DFT results

Zr0.5Nb0.3La0.2Ox glass
functional: r2SCAN
remark: a learned potential made the glass
εs: 22.8

S0.4Te0.32Ge0.18Ga0.1 glass
functional: r2SCAN
remark: a learned potential made the glass
εs: 14.7

amorphous Zr50La25Nb25 oxide
functional: r2SCAN+rVV10
remark: a learned potential made the glass
dens.: 5.473 g cm⁻³
Young's modulus E: 107 GPa
⟨CN_cation⟩: 6.51
average bond length: 2.201 Å
energy of formation ΔEf: -3.50 eV per atom

Te0.41Ge0.33S0.26 glass
functional: r2SCAN+rVV10
remark: a learned potential made the glass
dens.: 4.547 g cm⁻³
Young's modulus E: 22.4 GPa
mean coordination: 2.66
average bond length: 2.495 Å
energy of formation ΔEf: -0.0691 eV per atom